Pt5Ru (No. 65), in the RuIr5 lattice | MACE-MPA-0 (machine-learned potential) (remark: without LO-TO splitting) | highest phonon wavenumber at q = 0 (without LO–TO splitting): 217 1/cm